When Si2Cl6 adsorbed on Si-terminated NbSi2(10-12) precovered with 5.2 Br per nm² (1.53 nm² cell) is calculated with optB88-vdW//rev-vdW-DF2 (remark: the same calculation in rev-vdW-DF2 missed its lab check on clean surfaces; the surface itself rearranges), the adsorption energy E_ads (negative = bound) is -0.74 eV and the ΔΔE_ads vs. clean surface (positive = weaker binding) is -0.07 eV.

When aqueous Ge–Ge bond scission in the Ge model cluster GeH2(GeH3)–GeH3 by HF (extra explicit H2O: 4, etchant: 1 mol/L, pathway: direct, no adduct) is calculated with r2SCAN-D4/SMD//B3LYP-D4 (remark: this method missed its lab check; the change with temperature is unreliable; a structure keeps a stray imaginary mode; ωB97M-V's barriers for Ge and SiGe are far above those from measured etch rates), the log10 of the Eyring rate constant per bond (s⁻¹) at 80 °C and 1 M etchant is -10.2.

We ran optB86b-vdW on an antiparallel bilayer of MgCl2 on PtSe2 in AbC BaC stacking (sites lettered from the bottom, anions in capitals, strained to a common lattice) (remark: not checked against measurements; sensitive to the choice of valence shells) and found that its total energy relative to the AbC AcB stacking is -1.28 meV per unit cell and its distance from the top atomic plane of the lower layer to the bottom atomic plane of the upper layer is 3.168 Å.

When the aqueous conversion of [Mg(C2H4NO2)(OH)(H2O)3] (octahedral, singlet, ligand bound by 1 amine N and 1 carboxyl O) to [Mg(C2H4NO2)(OH)(H2O)2] (trigonal bipyramidal, singlet, ligand bound by 1 amine N and 1 carboxyl O) (balanced by liquid water; ligand, in any protonation state: glycinate) is calculated with PBE0-D3(BJ)/SMD//B3LYP-D4 with no outer waters (remark: not checked against measurements), the standard Gibbs energy difference (products − reactants) at 25 °C is -3.2 kJ mol⁻¹.

We ran PBE0-D3(BJ) on r2SCAN+rVV10 geometries on the reaction Nb-O + NH3 → Nb-NH2 + H-O of one molecule with one Nb-O bond in a-Nb2O5 (for cleavage of one 3.39 Å bond selected for a low transition-state energy, where the attacked Nb has 5 O neighbors and the departing O has 2 Nb neighbors, with angles of 113° and 134° to the bond at that O) (remark: barely checked against measurements; a learned potential made the glass; other bonds change too; probably about 0.2 eV too low, to judge by coupled cluster on molecules; the search is unsure in glasses with a metal; the attacked bond doesn't fully break; counted from a lower form of the glass) and found that its transition-state energy relative to the gas-phase molecule and pristine glass is -0.02 eV.

We ran r2SCAN-D4/SMD//B3LYP-D4 on the aqueous cleavage of the Al-N bond of Al(OH)F(H2O)-NHAl(OH)2(H2O) (a cluster model of AlN) by H3PO4 (3 further explicit waters, etchant at 1 mol/L, a path on which the metal first binds the new group) (remark: this method missed its lab check; the change with temperature is unreliable; rough, as its top isn't a saddle; the metal has fewer neighbors than in many solids, so may react far more easily than its film; the metal may hold too few waters; ωB97M-V's barriers on metals are below measured ones; forms with a further bridge, which can be much lower, were left out) and found that its log10 of the Eyring rate constant per bond (s⁻¹) at 80 °C and 1 M etchant is 4.0 and its log10 of the Eyring rate constant per bond (s⁻¹) at 160 °C and 1 M etchant is 5.9.

When gas-phase MoCl5(OH) fragmenting into MoCl4(OH) and atomic chlorine is calculated with CCSD(T)//ωB97X-D3(BJ) (remark: not checked against measurements; some of this molecule's thresholds have a large triples correction), the bond dissociation energy D_0 is 1.32 eV.

When an O atom (bonded to 3 Al at 1.74 to 1.84 Å; 2.1 Å from the defect's centre; 1.8 Å into the amorphous Al2O3 from the interface) at an O vacancy (charge 0; 0.5 Å into the amorphous Al2O3 from the interface) in a stack of a-Al2O3/a-SiO2 stack is calculated with HSE06 ΔSCF (remark: atoms' shifts narrowly missed their lab check; one small model of the interface), the O 1s core-level shift relative to the same atom in the defect-free structure is -0.36 eV.

When a Ga atom (neighbours O at 1.83, 1.84, 1.88 and 1.95 Å; nearest metal Zn at 3.08 Å; 2.71 Å from the defect) at an O vacancy (charge +2; the missing O was bonded to 2 Ga and 1 Zn; nearest metals Ga at 1.9 Å, Zn at 2.0 Å, Ga at 2.7 Å, Ga at 3.3 Å and Zn at 3.4 Å) in amorphous GaZnO_x (Ga/Zn = 1/1) is calculated with r2SCAN (remark: such values missed their lab check; a learned potential made the glass), the NQCC C_Q for Ga-71 is 20.1 MHz and the ηQ is 0.64.

When an O vacancy (charge +2; 4.2 Å into the amorphous HfO2 from the interface; nearest its centre are O at 1.1 Å, O at 1.9 Å and Hf at 2.0 Å) in a stack of amorphous HfO2 on monolayer WSe2 is calculated with PBEsol on HSE06+D3(BJ) geometries (remark: atoms' shifts narrowly missed their lab check; one small model of the interface; atoms move off their sites), the initial-state O 1s BE with the defect minus that without it, for one atom 1.1 Å from the defect center is 1.30 eV, the initial-state O 1s BE with the defect minus that without it, for one atom 1.9 Å from the defect center is 0.76 eV, the initial-state Hf 4f BE with the defect minus that without it, for one atom 2.0 Å from the defect center is 0.61 eV, the initial-state O 1s BE with the defect minus that without it, for one atom 2.1 Å from the defect center is 0.60 eV, the initial-state Hf 4f BE with the defect minus that without it, for one atom 2.2 Å from the defect center is 0.58 eV and the initial-state Hf 4f BE with the defect minus that without it, for one atom 2.3 Å from the defect center is -0.18 eV.

We ran r2SCAN on a Ga atom (bonded to 4 O; 2.90 Å from the defect) at interstitial H (charge -1; as a hydroxyl; nearest metals Ga at 2.4 Å, Ga at 2.4 Å, In at 2.8 Å, Ga at 2.9 Å and Ga at 3.0 Å) in amorphous In-Ga-Zn oxide (In:Ga:Zn = 1:2:1) (remark: such values missed their lab check; a learned potential made the glass; it may ionize in a larger cell; metals trap two of the electrons, and in HSE06 such forms are almost never as stable as charge +1; includes a lasting rearrangement of the glass) and found that its NQCC C_Q for Ga-71 is 21.4 MHz and its ηQ is 0.61.

We ran HSE06 on a Li–Li defect pair (Li_Mg–Li_Mg) in rock salt magnesium oxide (charge 0, spin 1, about D2h symmetry, nucleus: Li with 4 O at 1.99 to 2.12 Å, part of the defect, 2.38 Å from the atom with the most spin, mean of 2 alike) (remark: HSE06, which gave the structure, may spread the hole too far) and found that its a_iso(⁷Li) is -2.62 MHz, its ⁷Li dipolar hyperfine coupling T (A∥ = a_iso + 2T) is -0.78 MHz, its CQ(⁷Li) is -0.08 MHz, its spin density integrated over the atom's Voronoi cell is 0.000 electrons, its s-projected spin magnetization within the atom's PAW sphere is -0.001 electrons and its spin-up minus spin-down p occupation in the atom's PAW sphere is -0.001 electrons.

When gaseous Co(cyclo[C(CHCH3)CHCHCHCH])(EtCp) is calculated with r2SCAN-D4//ωB97X-D3(BJ), the energy of the singlet state with respect to the triplet state is -0.9 kJ mol⁻¹.

We ran PBEsol ΔSCF on r2SCAN geometries on a Be–Ca defect pair (Be_Ga–Ca_Ga) in β-gallium oxide (charge 0, on the Ga site with 4 O at 1.84 to 1.87 Å and the Ga site with 6 O at 1.94 to 2.08 Å, atom: Be with 4 O at 1.57 to 1.72 Å, part of the defect) (remark: such values missed their lab check, which had only other elements) and found that its Be 1s BE shift referenced to the beryllium-on-gallium defect with charge -1 is 0.87 eV.

We ran LAK ΔSCF on r2SCAN geometries on an O atom (neighbours Ga at 1.80 Å (which has 4 O), Ga at 1.81 Å (4 O); 3.35 Å from the defect) at an O vacancy (charge 0; the missing O was bonded to 3 Ga; nearest metals Ga at 1.5 Å, Ga at 1.7 Å, Ga at 2.4 Å, Ga at 3.1 Å and Ga at 3.4 Å) in amorphous Ga-Zn oxide (Ga:Zn = 5:1) (remark: not checked against measurements; a learned potential made the glass) and found that its O 1s XPS binding energy shift vs. the mean over O atoms in the defect-free film is -0.80 eV.

When an Al–Al defect pair (Al_Si–Al_Si) in β-silicon nitride (lowest-energy configuration for each charge state) is calculated with HSE06 (remark: the pair may not be bound; the supercell may bias an open shell's anisotropy; its two charges lie on unlike sites or axes; not checked against measurements), the thermodynamic transition level ε(-1/-2) relative to the valence band maximum at a hydrostatic volumetric strain of -1.5% is 1.590 eV, the thermodynamic transition level ε(-1/-2) relative to the valence band maximum at a hydrostatic volumetric strain of +1.5% is 1.585 eV, the ε(-1/-2) − E_VBM at -2% biaxial (001) strain is 1.481 eV, the ε(-1/-2) − E_VBM at +2% biaxial (001) strain is 1.711 eV, the defect level E(-1/-2) − Ev in the most stable orientation, uniaxially stressed along [100] to -1% strain is 1.568 eV and the defect level E(-1/-2) − Ev in the most stable orientation, uniaxially stressed along [100] to +1% strain is 1.614 eV.